B1 magnesium oxide, complex formed by a N-on-O substitution and a Na-on-Mg substitution (N_O–Na_Mg), q = +4, point group Cs by PBEsol at r²SCAN's lattice => mean distance from N to 3 O neighbours (for the defect's N) 1.438 Å, mean distance from Na to 3 O neighbours (for the defect's Na) 2.098 Å